Within harmonic transition-state theory on r2SCAN+rVV10//rev-vdW-DF2, the reaction Ti(CH3)F3* → TiF3* + CH3* on Al-terminated γ-TiAl(110) (remark: the same calculation in rev-vdW-DF2 missed its lab check on barriers; the energy of spin polarization is rev-vdW-DF2's; the slab's lower magnetic state isn't used) is found to have a common logarithm of the rate constant of the back reaction in s⁻¹ per site, at 300 °C and unit coverages of 10.2.

Within harmonic transition-state theory on r2SCAN+rVV10//rev-vdW-DF2, the dissociation of adsorbed MoO$_2$I$_2$ into adsorbed MoO$_2$I and I on C-precovered Mo(110) (8.9 C atoms per nm²) (simulation cell of 1.12 nm² in the surface plane) (remark: the same calculation in rev-vdW-DF2 missed its lab check on clean surfaces' barriers; the surface itself rearranges; the layer rearranges into a higher form than its reference, and a lower one may exist; the layer has a lower arrangement that the search missed; may include a further rebuilding of the surface; the products may have a lower form, or attract) is found to have a common logarithm of the rate constant of the back reaction in s⁻¹ per site, at 300 °C and unit coverages of 13.0.

the reaction SiI3N(C(CH3)(NCH3))(CH3)* → Me-amd* + SiI3* on Si-terminated CoSi2(111) (Me-amd: N,N'-dimethylacetamidinate) was studied in harmonic transition-state theory on RPBE//rev-vdW-DF2 (remark: only an estimate, as no saddle converged), where its common logarithm of the rate constant of the back reaction in s⁻¹ per site, at 300 °C and unit coverages equals -7.2 and its base-10 logarithm of the reactive sticking coefficient at 300 °C equals -23.5.

Within harmonic transition-state theory on RPBE//rev-vdW-DF2, the elementary step Si$_3$H$_8$* → SiH$_3$SiH$_2$* + SiH$_3$* over the Si termination of hexagonal MoSi$_2$(10$\bar{1}$1) (remark: a bond is so stretched that an adsorbate may be little more than its pieces; a lower path, on which other bonds change too, may exist; further bonds break past the saddle) is found to have a common logarithm of the rate constant of the back reaction in s⁻¹ per site, at 300 °C and unit coverages of -4.2.

cyclo[CH(SiI)CHCHCHCH]* → C5H5* + SiI* on the Si-terminated IrSi(011) surface (b < a < c) was studied in harmonic transition-state theory on rev-vdW-DF2 (remark: this method missed its lab check on barriers; an adsorbate has partly split; no saddle, as the path falls straight to the products; further bonds break past the saddle), where its common logarithm of the rate constant of the back reaction in s⁻¹ per site, at 300 °C and unit coverages equals 12.7.

Within harmonic transition-state theory on rev-vdW-DF2, the reaction CCCCC* → CCCC* + C* on Co/Si-terminated CoSi(100) (remark: this method missed its lab check on barriers; the surface itself rearranges; the saddle has no imaginary mode on a rigid slab; the barrier may be too low, as DFT didn't follow the whole path) is found to have a common logarithm of the rate constant of the back reaction in s⁻¹ per site, at 300 °C and unit coverages of 6.5.

Within harmonic transition-state theory on RPBE//rev-vdW-DF2, the reaction SiClI3* → SiClI2* + I* on Si-terminated C54-TiSi2(111) is found to have a common logarithm of the rate constant of the back reaction in s⁻¹ per site, at 300 °C and unit coverages of 1.0 and a base-10 logarithm of the reactive sticking coefficient at 300 °C of -11.0.

the elementary step cyclo[CH(CH$_2$CH$_3$)CH$_2$CH$_2$CH$_2$CH$_2$]* → cyclo[C(CH$_2$CH$_3$)CH$_2$CH$_2$CH$_2$CH$_2$]* + H* on the Ir(211) surface was studied in harmonic transition-state theory on RPBE//rev-vdW-DF2, where its common logarithm of the rate constant of the back reaction in s⁻¹ per site, at 300 °C and unit coverages equals 4.6 and its base-10 logarithm of the reactive sticking coefficient at 300 °C equals -12.1.

Within harmonic transition-state theory on rev-vdW-DF2, the decomposition of surface-bound RuO$_3$(OH) to surface-bound RuO$_4$ and hydrogen adatom on Ru(10$\bar{1}$1) (remark: this method missed its lab check on barriers; the barrier may be far too high, as the path may not begin at the reactant's lowest pose) is found to have a common logarithm of the rate constant of the back reaction in s⁻¹ per site, at 300 °C and unit coverages of 0.3.

the breakdown of surface-bound SiClN(CH$_3$)$_2$ to adsorbed N(CH$_3$)$_2$ and SiCl fragments on (010)-oriented ScSi (Sc/Si surface termination, unit cell edges c < a < b) was studied in harmonic transition-state theory on RPBE//rev-vdW-DF2 (remark: a bond is so stretched that an adsorbate may be little more than its pieces; a reactant or product has no intact minimum; further bonds break past the saddle), where its common logarithm of the rate constant of the back reaction in s⁻¹ per site, at 300 °C and unit coverages equals -0.1.

the reaction cyclo[CH(SiH)CHCHCHCH]* → cyclo[CH(Si)CHCHCHCH]* + H* on Ni/Si-terminated NiSi(010) (axes b < a < c) was studied in harmonic transition-state theory on optB88-vdW//rev-vdW-DF2 (remark: the same calculation in rev-vdW-DF2 missed its lab check on barriers; a lower minimum than the products' lies just after the saddle), where its common logarithm of the rate constant of the back reaction in s⁻¹ per site, at 300 °C and unit coverages equals 11.1.

the reaction SiN* → N* + Si* on Al-terminated Al3Ta(110) was studied in harmonic transition-state theory on optB88-vdW//rev-vdW-DF2 (remark: the same calculation in rev-vdW-DF2 missed its lab check on barriers; a lower minimum than the products' lies just after the saddle), where its common logarithm of the rate constant of the back reaction in s⁻¹ per site, at 300 °C and unit coverages equals 12.5.